First-principles data

At the transition-state theory on rev-vdW-DF2//r²SCAN+rVV10 (no better than guessing on published processes) level, the initial uptake of tetrakis(ethylmethylamido)hafnium after the inhibitor trimethoxy(propyl)silane (100 Pa; a layer with a one-molecule gap in each cell wherever it stays) on bare W(110) versus amorphous Si3N4 with 4.3 NH2 and 4.3 NH per nm² (precursor at 10 Pa) (remark: this method missed its lab check on sticking probabilities; first steps on ideal surfaces, not a film's selectivity; one patch of a glass that a learned potential made; the slab has a lower form; this approach missed its lab check on selectivity) shows a log10(R_W(110)/R_Si₃N₄) for uptake at 150 °C of -0.9.